DFT results

ScTlTe2 in R3m, #160
functional: r2SCAN meta-GGA
remark: doubtful: the gap is so narrow that the bands may be inverted
direction-averaged hole mass mh (harmonic mean): 0.225 m0

RbKCs2S2 in P-4m2, #115
functional: DFT (PBEsol)
direction-averaged hole mass mh (harmonic mean): 2.097 m0
VRH shear modulus G: 6.06 GPa
polycrystalline Young's modulus (Hill): 16.22 GPa
elastic modulus C11: 24.59 GPa
elastic modulus C12: 15.49 GPa

Sr2ZnO3 in Immm
functional: DFT (PBEsol)
direction-averaged hole mass mh (harmonic mean): 1.568 m0
VRH shear modulus G: 50.50 GPa
polycrystalline Young's modulus (Hill): 129.9 GPa
Poisson's ratio (Voigt–Reuss–Hill average): 0.286
speed of sound (longitudinal, polycrystalline): 5.564 km s⁻¹

GeC2N2S2 in P-1, #2
functional: r2SCAN meta-GGA
remark: doubtful
direction-averaged hole mass mh (harmonic mean): 1.123 m0

Mg2Sr3BaP4 in Cm, #8
functional: r2SCAN meta-GGA
direction-averaged hole mass mh (harmonic mean): 0.605 m0
maximum zone-centre vibrational frequency of the computational cell: 316.7 cm⁻¹

Bi2Ba3O8 in R-3m, #166
functional: r2SCAN meta-GGA
direction-averaged hole mass mh (harmonic mean): 0.852 m0

AgPN2 in I-42d, #122
functional: DFT (PBEsol)
direction-averaged hole mass mh (harmonic mean): 1.284 m0
VRH shear modulus G: 84.12 GPa
polycrystalline Young's modulus (Hill): 221.3 GPa
elastic modulus C11: 300.4 GPa
elastic modulus C12: 129.8 GPa

TlLi2AsSe4 in I-42m, #121
functional: r2SCAN+rVV10
remark: doubtful
direction-averaged hole mass mh (harmonic mean): 0.487 m0

Mg4HgSe4Te in Imm2, #44
functional: DFT (PBEsol)
remark: doubtful
direction-averaged hole mass mh (harmonic mean): 0.413 m0

CdK2SiSe4 in I-4, #82
functional: DFT (PBEsol)
remark: doubtful
direction-averaged hole mass mh (harmonic mean): 0.711 m0

NaCl-type strontium oxide, under an applied pressure of 12 GPa
functional: LDA (VWN)
remark: doubtful
direction-averaged hole mass mh (harmonic mean): 0.940 m0

SrCaSe6 in P-4
functional: DFT-LDA
direction-averaged hole mass mh (harmonic mean): 1.166 m0

ZrSi3Ge4 in R3m, #160
functional: r2SCAN meta-GGA
direction-averaged hole mass mh (harmonic mean): 0.244 m0

NaCsO in P4/nmm, #129
functional: AM05
remark: doubtful
direction-averaged hole mass mh (harmonic mean): 1.365 m0

HgCdMg2Te4 in I-4, #82
functional: PBEsol+D3
direction-averaged hole mass mh (harmonic mean): 0.256 m0
VRH shear modulus G: 10.99 GPa
polycrystalline Young's modulus (Hill): 30.40 GPa
elastic modulus C11: 51.02 GPa
elastic modulus C12: 37.55 GPa

HfSe2Br2 in P-1, #2
functional: HSE06+D3(BJ)
direction-averaged hole mass mh (harmonic mean): 1.298 m0
maximum zone-centre vibrational frequency of the computational cell: 329.0 cm⁻¹

Al4PAsSb2 in I-4, #82
functional: r2SCAN meta-GGA
direction-averaged hole mass mh (harmonic mean): 0.301 m0

K2N3Br in P4/mbm
functional: DFT (PBEsol)
remark: doubtful
direction-averaged hole mass mh (harmonic mean): 1.878 m0

InLiNa2BrCl5 in P1, #1
functional: DFT (PBEsol)
remark: doubtful
direction-averaged hole mass mh (harmonic mean): 3.932 m0

SnHf2GeO8 in I-4m2, #119
functional: r2SCAN meta-GGA
remark: doubtful
direction-averaged hole mass mh (harmonic mean): 1.594 m0

Na2Li2PtO4 in C2/m
functional: DFT (PBEsol)
remark: doubtful
direction-averaged hole mass mh (harmonic mean): 2.305 m0

Y2OSeF2 in R-3m, #166
functional: r2SCAN meta-GGA
direction-averaged hole mass mh (harmonic mean): 0.712 m0

HgCu2Br2I2 in P1, #1
functional: WC
direction-averaged hole mass mh (harmonic mean): 0.567 m0
VRH shear modulus G: 7.08 GPa
polycrystalline Young's modulus (Hill): 19.05 GPa
Poisson's ratio (Voigt–Reuss–Hill average): 0.344
speed of sound (longitudinal, polycrystalline): 2.235 km s⁻¹

Y4CaBaO8 in F-43m, #216
functional: BEEF-vdW
direction-averaged hole mass mh (harmonic mean): 1.862 m0
VRH shear modulus G: 38.29 GPa
polycrystalline Young's modulus (Hill): 102.2 GPa
maximum zone-centre vibrational frequency of the computational cell: 560.0 cm⁻¹
E_mix (ref. BaY2O4 and CaY2O4, both Fd-3m): 9.719 meV per atom
Poisson's ratio (Voigt–Reuss–Hill average): 0.335